When Sr6AgN (space group No. 12) is calculated with r2SCAN, the average of the 6 shortest interatomic distances from the Ag site is 3.193 Å.